DFT results

When trigonal TaSnSe4 (space group P-3m1) is calculated with PBE+D3(BJ) (remark: doubtful), the electronic density of states near the Fermi level (within about 0.4 eV) is 0.547 states/eV per atom.
When Ag at the Ir position (AgIr) in orthorhombic IrPt7 (space group Cmmm) (on 1 of 4 sublattice sites) is calculated with r²SCAN, the electronic density of states near the Fermi level (within about 0.4 eV) is 1.345 states/eV per atom.